DFT results

Calculations on a Bi dopant on a Sn site (Bi_Sn) (6-fold site) in ordered Sn1.5Ge0.5SiN4 [Imm2, no. 44] (1/6 substitution) with PBEsol yield an a of 5.989 angstrom, a b-axis length of 6.174 angstrom, a lattice constant c of 8.549 angstrom, an average bond length at the dopant site (6 nearest neighbors) of 2.223 angstrom and a ΔV_atom/V_atom of 2.643 %.
Calculations on Mo substituting for Ta in C15 TaCo2 [Fd-3m] (12.5% Mo) with PBE yield an a of 6.707 angstrom, an average bond length at the dopant site (16 nearest neighbors) of 2.795 angstrom and a ΔV_atom/V_atom of -0.580 %.
With PBEsol, we obtain for Hg substituting for Sc in ScIn3N4 [Pm-3m] (1 in 4) an a of 4.625 angstrom, an average bond length at the dopant site (6 nearest neighbors) of 2.422 angstrom and a ΔV_atom/V_atom of 1.369 %.
With r²SCAN, we obtain for an In dopant on a Ge site (In_Ge) in ordered ThSi0.5Ge0.5O4 [I-4m2, no. 119] (1/4 substitution) an a of 7.225 angstrom, a lattice constant c of 6.525 angstrom, an average bond length at the dopant site (4 nearest neighbors) of 2.011 angstrom and a ΔV_atom/V_atom of 1.776 %.
Calculations on TiMoSe4 [P-6m2, no. 187] with PBE+D3(BJ) yield an a of 3.356 angstrom and a lattice constant c of 12.46 angstrom.
Calculations on ZrTa3C4 [Pm-3m, no. 221] with PBEsol yield an a of 4.490 angstrom.
Calculations on a Zn dopant on an Al site (Zn_Al) (site 3 of 5) in NiCuAl5 [R3m, no. 160] (1/20 substitution) with PBEsol yield an a of 2.779 angstrom, a lattice constant c of 44.37 angstrom, an average bond length at the dopant site (12 nearest neighbors) of 2.803 angstrom and a ΔV_atom/V_atom of -0.414 %.
With LDA, we obtain for CdHgSSe [P3m1] an a of 4.174 angstrom, a lattice constant c of 6.845 angstrom, a crystallographic density Dx of 6.818 g/cm³, an average nearest-neighbor distance of 2.539 angstrom and a Cd–neighbour distance averaged over the 4 closest atoms of 2.541 angstrom.
With PBE, we obtain for a P dopant on a Se site (P_Se) (site 2 of 2) in Zn3S2Se [Cm, no. 8] (1/6 substitution) an a of 14.51 angstrom, a b-axis length of 3.867 angstrom, a lattice constant c of 9.378 angstrom, an average bond length at the dopant site (4 nearest neighbors) of 2.324 angstrom and a ΔV_atom/V_atom of -0.880 %.
Calculations on As substituting for S in NbSeSBr2 [C2/m] (1 in 6) with PBE+D3(BJ) yield an a of 6.574 angstrom, a b-axis length of 11.65 angstrom, a lattice constant c of 6.813 angstrom, a ⟨dNN⟩ at the dopant site of 2.346 angstrom and a ΔV_atom/V_atom of 0.422 %.
Calculations on a Zn dopant on an Al site (Zn_Al) in NaCl-type AlAs (3.7% Zn doping) with PBEsol yield an a of 5.252 angstrom, an average bond length at the dopant site (6 nearest neighbors) of 2.647 angstrom and a ΔV_atom/V_atom of 0.007 %.
Calculations on Ge2SiC [Pmm2, no. 25] with PBE yield an a of 3.184 angstrom, a b-axis length of 3.828 angstrom and a lattice constant c of 5.385 angstrom.
With PBE, we obtain for ScInAl2O6 [R3, no. 146] an a of 5.151 angstrom and a lattice constant c of 13.44 angstrom.
With PBE, we obtain for Bi substituting for S in Sr4SSe3 [R-3m] (1 in 4) an a of 4.474 angstrom, a lattice constant c of 43.23 angstrom, an average bond length at the dopant site (6 nearest neighbors) of 3.252 angstrom and a ΔV_atom/V_atom of 2.757 %.
Calculations on Mg14ZnAl [Amm2] with PBE yield an a of 10.11 angstrom, a b-axis length of 6.327 angstrom and a lattice constant c of 10.91 angstrom.
With r²SCAN, we obtain for ordered In0.25Sc0.5Al0.25N [P-4m2, no. 115] an a of 3.403 angstrom and a lattice constant c of 9.446 angstrom.
With PBEsol, we obtain for C substituting for N (next to 3 Al and 3 Sc) in Sc2YAl2N5 [R-3m] (20% C) an a of 3.136 angstrom, a lattice constant c of 38.49 angstrom, an average bond length at the dopant site (6 nearest neighbors) of 2.243 angstrom and a ΔV_atom/V_atom of 2.677 %.
Calculations on Se substituting for As (site 3 of 5) in In4GaAs5 [R3m] (1 in 20) with PBEsol yield an a of 4.271 angstrom, a lattice constant c of 52.07 angstrom, an average bond length at the dopant site (4 nearest neighbors) of 2.692 angstrom and a ΔV_atom/V_atom of 0.948 %.
Calculations on ordered In0.5Al0.5P0.5Sb0.5 [P3m1, no. 156] with PBE yield an a of 4.253 angstrom and a lattice constant c of 7.135 angstrom.
Calculations on an isolated sheet of GeSb2SeTe3 with LDA yield an a of 4.111 angstrom and a thickness d from the bottommost to the topmost atom of 10.59 angstrom.
Calculations on a Mn dopant on a Cu site (Mn_Cu) (site 1 of 2) in ordered CuIn0.5Ga0.5S2 [I-4, no. 82] (1/8 substitution) with PBE yield an a of 5.510 angstrom, a lattice constant c of 11.03 angstrom, an average bond length at the dopant site (4 nearest neighbors) of 2.385 angstrom and a ΔV_atom/V_atom of 1.454 %.
With r²SCAN, we obtain for a Si dopant on a P site (Si_P) (site 3 of 5) in ordered In0.4Ga0.2Al0.4P [Cm, no. 8] (1/15 substitution) an a of 6.916 angstrom, a b-axis length of 3.995 angstrom, a lattice constant c of 16.49 angstrom, an average bond length at the dopant site (4 nearest neighbors) of 2.422 angstrom and a ΔV_atom/V_atom of 0.592 %.
Calculations on a W dopant on a Ru site (W_Ru) in rutile RuO2 (1/8 substitution) with PBEsol yield an a of 4.535 angstrom, a lattice constant c of 3.051 angstrom, an average bond length at the dopant site (6 nearest neighbors) of 1.940 angstrom and a ΔV_atom/V_atom of 1.665 %.
With PBEsol, we obtain for a F dopant on a C site (F_C) (site 3 of 3) in Ti8C5 [R-3m, no. 166] (1/10 substitution) an a of 6.102 angstrom, a lattice constant c of 14.65 angstrom, an average bond length at the dopant site (6 nearest neighbors) of 2.241 angstrom and a ΔV_atom/V_atom of 0.390 %.
Calculations on Ge substituting for Si in Ag2SiTeO6 [R3] (1 in 4) with LDA yield an a of 5.000 angstrom, a lattice constant c of 16.55 angstrom, an average bond length at the dopant site (6 nearest neighbors) of 1.902 angstrom and a ΔV_atom/V_atom of 1.075 %.
Calculations on LuScTa2O8 [C2, no. 5] with PBE yield an a of 6.873 angstrom, a b-axis length of 10.85 angstrom and a lattice constant c of 5.012 angstrom.
With PBEsol, we obtain for a N dopant on an O site (N_O) (next to 2 Sb) in TaSbO5 [Pm, no. 6] (1/20 substitution) an a of 3.867 angstrom, a b-axis length of 3.827 angstrom, a lattice constant c of 6.884 angstrom, an average bond length at the dopant site (2 nearest neighbors) of 2.033 angstrom and a ΔV_atom/V_atom of 0.313 %.
With PBEsol, we obtain for HfSiO4 [F-43m, no. 216] an a of 8.200 angstrom.
With PBEsol, we obtain for an Al dopant on a Ga site (Al_Ga) in stannite-type CuZn2GaS4 (1/4 substitution) an a of 5.321 angstrom, a lattice constant c of 10.59 angstrom, an average bond length at the dopant site (4 nearest neighbors) of 2.269 angstrom and a ΔV_atom/V_atom of -0.079 %.
Calculations on O substituting for N in wurtzite AlN [P63mc] (2.78% O) with PBEsol yield an a of 3.118 angstrom, a lattice constant c of 4.998 angstrom, an average bond length at the dopant site (4 nearest neighbors) of 1.952 angstrom and a ΔV_atom/V_atom of 0.582 %.
With PBE+D3(BJ), we obtain for BiGaTa2Se8 [P2, no. 3] an a of 5.866 angstrom, a b-axis length of 7.900 angstrom, a lattice constant c of 6.346 angstrom, a crystallographic density Dx of 7.186 g/cm³, an average nearest-neighbor distance of 2.548 angstrom and a β (conventional cell) of 91.49 °.
With rev-vdW-DF2, we obtain for GeSb2Se2Te2 [R3m, no. 160] an a of 4.152 angstrom and a lattice constant c of 40.05 angstrom.